Simulation summary

Compound & Symmetry & Method & a-axis length [Å] & Crystal density [g cm⁻³] & ⟨d$_{NN}$⟩ [Å] \\
\hline
HfIrCuIn & F$\bar{4}$3m & r²SCAN & 6.438 & 13.67 & 2.788 \\